| crystal | symmetry | case | functional | remark | result |
|---|---|---|---|---|---|
| LiTaO3 | R3c | (01-12) surface, LiNbO3-type structure, 18.7 Å slab, relaxed in the 1×1 cell, cut between atomic planes 1.03 Å apart, with Li outermost on one side and O on the other, on the side cut with O outermost, for the O atom 0.85 Å below the outermost atom | r2SCAN meta-GGA | may depend on the slab's thickness | outward relaxation relative to the bulk-terminated position 0.30 Å; displacement parallel to the surface from the ideal bulk site 0.26 Å; partial charge from Bader analysis -1.27 e; closest O-Ta contact 1.956 Å |
| molybdenum | Im3̄m | interstitial C paired with interstitial H, 3.06 Å pair in a 108-site cell, first shells of 6 Mo for C and 4 Mo for H, 1 host atom common to both | r2SCAN meta-GGA | not checked against measurements; the interaction reaches far, so further shells and periodic images may matter | binding energy of the complex (positive if association is favoured) -0.064 eV |